{"compound": "cubic Hf2CN", "space_group": "Fd-3m", "system": "element: N, temperature: 1600, vacancies: 2", "method": "PET-MAD, by classical dynamics", "remark": "an upper limit", "log10 of the N tracer diffusion coefficient (or its upper bound) at 1600 K with 2% N vacancies, from MD with a universal interatomic potential [cm²/s]": -7.92}